{"formula": "CrMn2AlB4", "sg": "Pmmm", "xc": "DFT-HSE06", "bulk modulus B [GPa]": 288}
{"formula": "tetragonal CoTa2W2", "sg": "I4/mmm, No. 139", "xc": "DFT-r2SCAN", "remark": "not the ground state", "atomic volume [Å3/atom]": 15.8}
{"formula": "tetragonal BeHg2Te3", "sg": "I4/mmm, No. 139", "xc": "MACE-MPA-0 (machine-learned potential)", "bulk modulus B [GPa]": 31}
{"formula": "ScPdGa", "sg": "P63/mmc", "xc": "SevenNet-l3i5 (machine-learned potential)", "remark": "without LO-TO splitting", "highest optical phonon frequency at Γ [cm-1]": 250}